PBEsol on HSE06 geometries predicts that a beryllium-on-carbon substitution in 4H-SiC (4H polytype, charge +3, spin 1/2, on the quasi-cubic site of C, about C1 symmetry, nucleus: Si with 3 C at 1.85 to 1.88 Å, with the most spin) (remark: the isotropic part lacks core polarization) has an isotropic hyperfine constant a(²⁹Si) of -129 MHz and a ²⁹Si dipolar hyperfine coupling T (A∥ = a$_{iso}$ + 2T) of -22.8 MHz.